Simulation summary

[HSE06] NaAg2ScCl6 (space group R-3), -1% uniaxial strain along [1-100]: volume = 25 Å³/atom